Q: What does RPBE + harmonic transition-state theory on rescaled r²SCAN geometries and vibrations give for migration of the B interstitial in TiSi (titanium monosilicide) (Pnma) (fastest direction: [010]) (remark: not checked against measurements; most of the impurity would be trapped at vacancies, so a measured diffusivity would be lower)?
A: The log10 diffusivity (m²/s, T = 100 °C) is -29.0, the log10 diffusivity (m²/s, T = 400 °C) is -19.0, the log10 diffusivity (m²/s, T = 800 °C) is -14.3, the activation energy for diffusion from the Arrhenius slope at 400 °C is 1.68 eV and the log₁₀ of the diffusivity prefactor in m²/s at 400 °C is -6.4.

Task: estimate the r²SCAN+rVV10 + harmonic transition-state theory on rescaled r²SCAN geometries and vibrations result for migration of the O interstitial in TiB2 (titanium diboride) (P6/mmm) (highest-D direction, (001) in-plane) (remark: not checked against measurements; most of the impurity would be trapped at vacancies, so a measured diffusivity would be lower).
Answer: log10 diffusivity (m²/s, T = 100 °C) -17.3, log10 diffusivity (m²/s, T = 400 °C) -12.6, log10 diffusivity (m²/s, T = 800 °C) -10.4, activation energy for diffusion from the Arrhenius slope at 400 °C 0.78 eV and log₁₀ of the diffusivity prefactor in m²/s at 400 °C -6.7

Task: estimate the PBEsol + harmonic transition-state theory on rescaled r²SCAN geometries and vibrations result for migration of the F interstitial in CuAl2 (copper dialuminide) (I4/mcm) (fastest direction: [001]) (remark: not checked against measurements).
Answer: log10 diffusivity (m²/s, T = 100 °C) -9.8, log10 diffusivity (m²/s, T = 400 °C) -8.2, log10 diffusivity (m²/s, T = 800 °C) -7.4, activation energy for diffusion from the Arrhenius slope at 400 °C 0.27 eV and log₁₀ of the diffusivity prefactor in m²/s at 400 °C -6.1

Task: estimate the PBEsol + harmonic transition-state theory on rescaled r²SCAN geometries and vibrations result for migration of the O interstitial in Al3Ni2 (P-3m1) (slowest axis ∥ [001]) (remark: not checked against measurements; a lower path may have been missed; reaching this path from the most stable site may cost more).
Answer: log10 diffusivity (m²/s, T = 100 °C) -49.8, log10 diffusivity (m²/s, T = 400 °C) -30.4, log10 diffusivity (m²/s, T = 800 °C) -21.4, activation energy for diffusion from the Arrhenius slope at 400 °C 3.22 eV and log₁₀ of the diffusivity prefactor in m²/s at 400 °C -6.3

Q: What does r²SCAN+rVV10 + harmonic transition-state theory on rescaled r²SCAN geometries and vibrations give for migration of the C interstitial in TiSi2 (titanium disilicide) (Fddd) (a < b < c, along [100], the fastest diffusion direction) (remark: not checked against measurements; the barrier for three-dimensional diffusion is at rougher settings)?
A: The log10 diffusivity (m²/s, T = 100 °C) is -20.5, the log10 diffusivity (m²/s, T = 400 °C) is -14.3, the log10 diffusivity (m²/s, T = 800 °C) is -11.4, the activation energy for diffusion from the Arrhenius slope at 400 °C is 1.03 eV and the log₁₀ of the diffusivity prefactor in m²/s at 400 °C is -6.5.

Task: estimate the r²SCAN + harmonic transition-state theory result for migration of the N interstitial in Hf (hafnium) (P63/mmc) (highest-D direction, nearly independent of orientation) (remark: this method missed its lab check on diffusivities).
Answer: log10 diffusivity (m²/s, T = 100 °C) -43.9, log10 diffusivity (m²/s, T = 400 °C) -27.0, log10 diffusivity (m²/s, T = 800 °C) -19.2, activation energy for diffusion from the Arrhenius slope at 400 °C 2.80 eV and log₁₀ of the diffusivity prefactor in m²/s at 400 °C -6.0

Q: What does r²SCAN + harmonic transition-state theory give for migration of the B interstitial in Al (aluminum) (Fm-3m) (remark: this method missed its lab check on diffusivities)?
A: The log10 diffusivity (m²/s, T = 100 °C) is -19.7, the log10 diffusivity (m²/s, T = 400 °C) is -13.4, the log10 diffusivity (m²/s, T = 800 °C) is -10.5, the activation energy for diffusion from the Arrhenius slope at 400 °C is 1.05 eV and the log₁₀ of the diffusivity prefactor in m²/s at 400 °C is -5.6.

Task: estimate the PBEsol + harmonic transition-state theory on rescaled r²SCAN geometries and vibrations result for migration of the N interstitial in Ru (ruthenium) (P63/mmc) (fastest direction: [001]) (remark: the same calculation in r2SCAN missed its lab check on diffusivities).
Answer: log10 diffusivity (m²/s, T = 100 °C) -21.3, log10 diffusivity (m²/s, T = 400 °C) -14.7, log10 diffusivity (m²/s, T = 800 °C) -11.7, activation energy for diffusion from the Arrhenius slope at 400 °C 1.09 eV and log₁₀ of the diffusivity prefactor in m²/s at 400 °C -6.5

Q: What does r²SCAN+rVV10 + harmonic transition-state theory on rescaled r²SCAN geometries and vibrations give for migration of the Cl interstitial in TaC (tantalum carbide) (Fm-3m) (resting state: Cl_C + kicked-out C) (remark: not checked against measurements; the small cell strains the interstitial, raising its energy; the small cell strains the saddle, raising its energy; a lower path may have been missed; most of the impurity would be trapped at vacancies, so a measured diffusivity would be lower)?
A: The log10 diffusivity (m²/s, T = 100 °C) is -56.5, the log10 diffusivity (m²/s, T = 400 °C) is -34.6, the log10 diffusivity (m²/s, T = 800 °C) is -24.5, the activation energy for diffusion from the Arrhenius slope at 400 °C is 3.63 eV and the log₁₀ of the diffusivity prefactor in m²/s at 400 °C is -7.4.